Simulation summary

Q: What does rev-vdW-DF2 give for Ti(CH<sub>3</sub>)* → Ti* + CH<sub>3</sub>* on the Al-terminated (110) surface of Al<sub>3</sub>Ti?
A: The Ti-C bond length in the transition state (breaking bond) is 3.73 angstrom, the ν<sub>imag</sub> of the transition state (magnitude, slab frozen) is 75 cm-1, the net charge on the adsorbate at the saddle point (Bader partitioning) is -0.33 e and the ΔZPE‡ (forward) is -0.02 eV.

Q: What does rev-vdW-DF2 give for Ti(C<sub>2</sub>H<sub>4</sub>)(CH<sub>3</sub>)Cl<sub>2</sub>* → Ti(CH<sub>3</sub>)Cl<sub>2</sub>* + C<sub>2</sub>H<sub>4</sub>* on Al-terminated γ-TiAl(110)?
A: The Ti-C bond length in the transition state (breaking bond) is 3.79 angstrom, the ν<sub>imag</sub> of the transition state (magnitude, slab frozen) is 58 cm-1, the net charge on the adsorbate at the saddle point (Bader partitioning) is -2.38 e and the ΔZPE‡ (forward) is -0.04 eV.

Task: estimate the rev-vdW-DF2 result for Ti(C<sub>6</sub>H<sub>6</sub>)<sub>2</sub>* → Ti(C<sub>6</sub>H<sub>6</sub>)* + C<sub>6</sub>H<sub>6</sub>* on Si-terminated C54-TiSi<sub>2</sub>(111) (remark: the saddle is mainly another motion than the bond's breaking).
Answer: Ti-C bond length in the transition state (breaking bond) 2.35 angstrom, ν<sub>imag</sub> of the transition state (magnitude, slab frozen) 127 cm-1, net charge on the adsorbate at the saddle point (Bader partitioning) 0.64 e and ΔZPE‡ (forward) -0.02 eV

Q: What does rev-vdW-DF2 give for the reaction Ti(Cp)* → Ti* + (Cp)* on Si-terminated TiSi(210) (axes b < c < a) (remark: DFT didn't follow the whole path)?
A: The Ti-C bond length in the transition state (breaking bond) is 2.40 angstrom, the ν<sub>imag</sub> of the transition state (magnitude, slab frozen) is 74 cm-1, the net charge on the adsorbate at the saddle point (Bader partitioning) is 0.27 e and the ΔZPE‡ (forward) is -0.04 eV.

Task: estimate the rev-vdW-DF2 result for the reaction Ti(Cp)* + H* → Ti* + CpH* on N/Ti-terminated TiN(100).
Answer: Ti-C bond length in the transition state (breaking bond) 3.08 angstrom, TS C···H distance (bond formation) 1.16 angstrom, ν<sub>imag</sub> of the transition state (magnitude, slab frozen) 103 cm-1, net charge on the adsorbate at the saddle point (Bader partitioning) 0.25 e and ΔZPE‡ (forward) 0.04 eV